Calculated properties

formula	space group	system	theory	remark	result	measured
TlKI2	#166	-	PBEsol	-	cell volume per atom 42 Å^3/atom	-
Hg6S2SeTe3	#156	in the unit cell of Cd6S2SeTe3	r²SCAN	-	calculated VBM–CBM gap 0.0 eV	-
Ni3CoCa2	#12	-	LDA	doubtful: it includes the strain energy of another functional's geometry	ΔE_f -0.1 eV per atom	-
TaRe2Se4Te2	P3m1	-	r2SCAN+rVV10	-	calculated VBM–CBM gap 0.0 eV	-
C6H6N2OS2	#4	under 2 GPa pressure	r2SCAN+D3(BJ)-ATM	-	calculated min. direct gap 1.821 eV	-
ZnNi2Ti	#123	-	HSE06	-	elastic modulus C13 138.2 GPa; elastic modulus C33 159.5 GPa; elastic modulus C44 70.71 GPa; polycrystalline Poisson's ratio ν (Hill average) 0.361; polycrystalline P-wave velocity 5.341 km s⁻¹; transverse sound velocity v_t of the polycrystalline aggregate 2.493 km s⁻¹	-
CuYF6	#166	-	r²SCAN	-	ΔE_f -2.9 eV per atom	-
W3MoO12	Pmmm	-	r2SCAN+rVV10	doubtful: it includes the strain energy of another functional's geometry	ΔE_f -2.2 eV per atom	-
Sr2Pt3ZnGe4	P-4m2	-	PBEsol	without LO-TO splitting	maximum zone-center phonon frequency (no LO-TO splitting) 222 cm⁻¹	-
HfAg2Rb2Te4	#12	(001)-plane biaxial strain: +1%	r²SCAN	-	a 16.60 Å; b-axis length 4.410 Å; unit cell dimension c 8.557 Å; theoretical density 6.095 g cm⁻³; average nearest-neighbor distance ⟨d_NN⟩ 3.041 Å; minimum distance from Hf to its nearest neighbors 2.926 Å	-
Cu3Sn	I4/mmm	-	HSE06	-	ΔE_f 0.0 eV per atom	Cu3Sn (ε): formation enthalpy -31 kJ/mol (298 K)
Pt6HfY	#123	-	PBEsol	-	N(E) within ~0.2 eV of E_F 0.468 states/eV per atom; isotropic shear modulus μ (Hill approximation) 101.1 GPa; Young's modulus (Voigt–Reuss–Hill average) 263.5 GPa; elastic modulus C11 324.2 GPa; elastic modulus C12 169.7 GPa; elastic modulus C13 175.8 GPa	-